Simulation summary

PBEsol on HSE06 geometries gives the F–La complex (F_O–La_Hf) in zircon-type hafnium silicate (charge -1, spin 1/2, about Cs symmetry, nucleus: La with 7 O at 2.31 to 2.46 Å and 1 F at 2.42 Å, part of the defect, 4.18 Å from the atom with the most spin) (remark: this charge is never the stable one; the isotropic part lacks core polarization) an A_iso(¹³⁹La) of 0.50 MHz and a ¹³⁹La dipolar hyperfine term A_dip (A∥ = A_iso + 2A_dip) of 0.05 MHz.
LC-ωPBE gives a C dangling bond (backed by three Si, a C adatom over a second-layer C) near the interface of SiO2 on the polar faces of 4H-SiC (model 2) (0.5 Å into the amorphous SiO2 from interface 1, the Si face, (0001), of 4H-SiC against SiO2, total charge 0, reaction: C• + H2 → C-H + H) (remark: one path at one site in one model; the released atom ends up bonded, not free; the same calculation in HSE06 missed its lab check) an energy of the initial state with respect to the neutral dangling bond plus free H2 of 0.50 eV, a relative energy of the transition state (zero: separated neutral dangling bond and H2 gas molecule) of 0.84 eV and an EFS − E(DB⁰) − E(H2, gas) of -2.48 eV.
GGA-PBEsol gives a one-layer CuLaP2Se6 sheet adopting the CuInP2S6 structure (in a form with the mobile ion in the middle plane, moved towards the phosphorus, on the polar form's lattice) (remark: not checked against measurements) an E_rel (reference: polar phase) of 116.15 meV per 10-atom cell.
HSE gives the Mn–Sn complex (Mn_Ga–Sn_Ga) in gallium nitride (GaN) (charge 0, spin 5/2, about C1 symmetry, nucleus: Ga with 4 N at 1.90 to 1.98 Å, 3.23 Å from the atom with the most spin, the lower in isotropic coupling's size of 2 such) (remark: the isotropic part lacks core polarization) an A_iso(⁶⁹Ga) of 8.86 MHz and a dipolar hyperfine coupling T(⁶⁹Ga) (A∥ = A_iso + 2T) of 0.65 MHz.
HSE06 on r2SCAN geometries predicts that a Ga atom (bonded to 5 O; 2.11 Å from the defect) at an O vacancy (charge +2; the missing O was bonded to 2 In and 1 Ga; nearest metals Ga at 2.1 Å, In at 2.2 Å, In at 2.4 Å, Ga at 2.9 Å and Ga at 3.4 Å) in a-InGaO (In:Ga = 1:2) (remark: such values missed their lab check; a learned potential made the glass; the sign means little, as η is near 1) has a C_Q(⁷¹Ga) of 7.1 MHz.
one-shot HSE06 on r2SCAN+rVV10 orbitals and geometries gives a free-standing (101) film of 6 cation layers cut from tetragonal (P42/nmc) ZrO2 (indexed on a 3.6 × 3.6 × 5.2 Å cell, bare, doped with 2 Lu for Zr and 1 O vacancy per 45 Å² cell, dopants in the outermost cation layer) (remark: not checked against measurements; the k-mesh can miss a band edge; 4f levels left out) an ionization potential (IP) at the face nearest the dopants of 7.39 eV, an ionization energy at the surface far from the dopants of 7.69 eV, an electron affinity Eea of the film face nearer the dopant atoms of 2.08 eV, an electron affinity Eea of the film face away from the dopants of 2.38 eV and a calculated energy band gap (counting any surface states) of 5.3 eV.
PBEsol at r2SCAN's lattice predicts that the Hf–Si complex (Hf_Al–Si_Al) in aluminum nitride (AlN) (charge 0, C1 symmetry, local vibrational mode: the only one, mostly of atoms other than the defect's Si, in a phonon gap) (remark: its lab check passed, but had no case like this) has a harmonic vibrational frequency of 589 1/cm.
r2SCAN-D4//ωB97X-D3(BJ) predicts that the bimolecular oxidative-addition reaction between Mo(CH2CHCHCH2)2(g) and CH4(g) producing MoH(CH2CHCHCH2)2(CH3)(g) (remark: the same calculation in ωB97M-V missed its lab check on activation energies; one step's saddle wasn't found in DFT) has a ΔHTS (298 K, singlet, step 2 of 2, vs. separated reactants) of 10.9 kJ mol⁻¹.
r2SCAN+rVV10 gives a shorted metal-ferroelectric-metal structure of Pca2_1 ZrO2(001) with W(110) as top and bottom electrodes (8 cation planes thick, bcc W strained to fit the film, abrupt single-domain model, polarization counted from cubic fluorite, polarized from bottom to top, with one O moved from the film's outermost layer into the electrode at the bottom interface, one per 80 Å², neutral cell, planes counted from the interface that the polarization points away from) (remark: not checked against measurements) a change in band position relative to the Fermi level in cation plane 1 on introducing the defect of 0.10 eV, a change in band position relative to the Fermi level in cation plane 2 on introducing the defect of 0.03 eV, a change in band position relative to the Fermi level in cation plane 3 on introducing the defect of 0.02 eV, a change in band position relative to the Fermi level in cation plane 4 on introducing the defect of 0.01 eV, a change in band position relative to the Fermi level in cation plane 5 on introducing the defect of 0.01 eV and a change in band position relative to the Fermi level in cation plane 6 on introducing the defect of 0.01 eV.
RPBE//rev-vdW-DF2 gives SiH4 on NiSi(111) (Ni/Si termination) precovered by N,N′-dimethylacetamidinate at 1.9 per nm² (1.54 nm² cell, Me-amd: N,N'-dimethylacetamidinate) (remark: the same calculation in rev-vdW-DF2 missed its lab check on clean surfaces; an adsorbed state may be short-lived; the search may have missed a lower arrangement of the layer) an E_ads (negative if bound) of 0.00 eV.
r2SCAN+rVV10 gives the band of the antisymmetric Si-O stretch of O bonded to two Si (mixed with the rock of CH3 bonded to N; antisymmetric N-C stretch of CH3 bonded to N; one mode per cell) at the reacting site after the step O-H* + SiMe2(NMe2)2 → O-SiMe(NMe2)2* + CH4 on a-SiO2 (4.1 OH/nm²) (A_cell = 1.5 nm²) (remark: not checked against measurements; one small patch, and a learned potential made the glass; the product may have lower forms) an IR band intensity per simulation cell (electric field along the surface normal) of 68 km/mol.
HSE06 on r2SCAN geometries predicts that the recoil ejection of AlCl from the surface of OH-terminated a-Al2O3, reconstructed, then dosed with HCl at 0.9 nm⁻² (kick along the outward normal to the group fragment of 1 Al and 1 Cl as a whole, which has 4 Al-O bonds to the surface and whose Al lies 2.50 Å below the highest atom, 1.11 nm² cell at 0 K) (remark: not checked against measurements; a learned potential made the glass) has a frozen-atom removal energy (to take neutral fragment of 1 Al and 1 Cl far away with every atom frozen) of 12.53 eV.
r²SCAN predicts that Si diffusion along the Σ3 (111)[1-10] symmetric tilt grain boundary in fcc Al (remark: this method missed its lab check) has a Q ∥ [1-10] (incl. any defect formation) of 1.30 eV, a Q ∥ [11-2] (incl. any defect formation) of 1.30 eV, an activation energy in the easiest direction minus the bulk value of -0.05 eV and a Qgb − Qv + E_seg (minimum over directions, E_seg < 0 for segregation) of -0.08 eV.
LAK with a full core hole on r2SCAN geometries gives an O atom (neighbours Ga at 1.85 Å (which has 4 O), In at 2.12 Å (6 O), Zn at 2.13 Å (4 O), In at 2.52 Å (6 O)) in amorphous InGaZnO4 (cooled at 3 K/ps) (defect-free, quenched sample 8, 1 eV broadening, energy scale calibrated to ZnO's measured peak) (remark: such values missed their lab check; a learned potential made the glass) a photon energy at which the O K-edge absorption cross section first reaches 0.25 Mb of 531.70 eV, a centroid energy of the O K-edge absorption spectrum between 528 and 548 eV of 538.33 eV, a position of the 1st of 3 absorption peaks at the O K edge of 533.4 eV, a photon energy of O K-edge absorption peak 2 of 3 of 537.3 eV and a photon energy at the 3rd of 3 O K-edge absorption maxima of 538.8 eV.
r²SCAN gives fcc Rh Σ5 (001) twist grain boundary containing Hf (one segregated atom for every 0.72 nm² of boundary) (remark: not checked against measurements) an E_seg^FS (substitutional site in bulk Rh → as-cleaved surface site, negative = bound) of -0.09 eV.
r2SCAN+rVV10 predicts that Sb6 adsorbed on single-layer 1T-HfS2 (most stable cluster geometry obtained, surface reaction not included) (remark: this method missed its lab check) has an energy per atom to break the cluster up completely into isolated adatoms on the surface of 1.87 eV, an E_(N−1) + E1 − EN (adsorbed clusters and isolated adatom) of 1.97 eV, an Eb = (E_slab + n E_atom − E_cluster/slab)/n of 2.35 eV, a dissociation energy into adsorbed 4-atom and 2-atom clusters of 1.35 eV and a dissociation energy into adsorbed 3-atom and 3-atom clusters of 1.77 eV.
harmonic transition-state theory on optB88-vdW//rev-vdW-DF2 predicts that the reaction AlH(CH3)2* → Al(CH3)2* + H* on Al-terminated γ-TiAl(110) precovered with 4.4 N(CH3)2 per nm² (1.37 nm² cell) (remark: the same calculation in rev-vdW-DF2 missed its lab check on clean surfaces' barriers; the layer rearranges into a higher form than its reference, and a lower one may exist; an adsorbed state may be short-lived) has a log10 of the forward rate constant in s⁻¹ at 200 °C of 13.0, a log10 of the forward rate constant in s⁻¹ at 300 °C of 13.0 and a log10 of the forward rate constant in s⁻¹ at 400 °C of 13.0.
RPBE predicts that a single Co adatom on one layer of pseudomorphic Cu on Pt(111) (remark: the same calculation in r2SCAN+rVV10 missed its lab check on metal adatoms; it's partly embedded in the top layer; the added element's arrangement is assumed) has a ΔE_ads from the free atom (negative = exothermic) of -2.541 eV.
CCSD(T)//ωB97X-D3(BJ) gives the gas-phase ligand exchange SiH2I2 + SiH2I2 → SiHI3 + SiH3I (remark: not checked against measurements) a ΔHr(T = 298 K) of 0.3 kJ mol⁻¹.
r²SCAN gives an O atom (bonded to 2 Ga and 2 Zn; to 1 Ga and 2 Zn without the defect; 2.61 Å from the defect) at interstitial H (charge -1; as H on metal; nearest metals Zn at 1.7 Å, Ga at 1.7 Å, Zn at 2.7 Å, Zn at 3.0 Å and Zn at 3.1 Å) in a-GaZnO (Ga:Zn = 1:2) (remark: such values missed their lab check; a learned potential made the glass; usually not the lowest form at this charge) a C_Q(¹⁷O) of 0.84 MHz and an asymmetry parameter η of the electric field gradient tensor of 0.84.
HSE06 on r2SCAN geometries predicts that B_Al substitutional defect in the Al core of a 60° full dislocation in aluminum arsenide (AlAs) (F-43m, No. 216) (Burgers vector 1/2⟨110⟩, line along ⟨110⟩, glide plane (111), core structure: glide set, with a 5/7 ring and a single period, one defect per 16.1 Å of line) (remark: the same calculation in r2SCAN missed its lab check in Si) has a binding energy to the dislocation in charge state 0 (positive = attractive) of 0.91 eV.
RPBE on rescaled r2SCAN geometries gives interstitial C in Ti5Si3 (P63/mcm) (under 1 bar each of CH4 and H2, if no compound forms) (remark: not checked against measurements; beyond the dilute limit, so only a formal value) a log₁₀ ceq (dissolved C atoms per host atom, T = 100 °C) of 14.5, a log₁₀ ceq (dissolved C atoms per host atom, T = 400 °C) of 10.0 and a log₁₀ ceq (dissolved C atoms per host atom, T = 800 °C) of 8.2.
HSE06 on r2SCAN+rVV10 geometries gives wurtzite AlN doped with O (6.25% of anion sites), charge-compensated by cation vacancies (2.08% of cation sites) ((0001) film at +2% biaxial strain, Al47N45O3 cell, uniform polarization reversal through the layered hexagonal structure) (remark: not checked against measurements) a barrier height for polarization switching of 260.3 meV per formula unit.
PBEsol on HSE06 geometries predicts that Ge-site Y (Y_Ge) in alpha-quartz germania (charge 0, spin 1/2, about C1 symmetry, nucleus: Ge with 4 O at 1.70 to 1.77 Å, 4.03 Å from the atom with the most spin) (remark: a lower, rearranged state exists) has an e²qQ/h of ⁷³Ge of 27.5 MHz and a spin-up minus spin-down electron count in the atom's Voronoi cell of 0.000 electrons.